Q: What does DFT (r2SCAN) give for substitutional La_Hf in an a-HfO₂/a-SiO₂ stack between TiN(001) electrodes with an O excess of 1.7 nm⁻² (5.9 Å from the electrode's outer plane at interface 1 (with the amorphous HfO2), in the amorphous HfO2, at a site bonded to 7 O, 8.6×10¹³ per cm²) (remark: one site in one model; includes another atom's leaving its site; includes a wider rearrangement of the stack; not checked against measurements)?
A: The defect formation energy (DFE) at the electrode's EF, w.r.t. La(dhcp) and Hf(hcp) is -1.23 eV.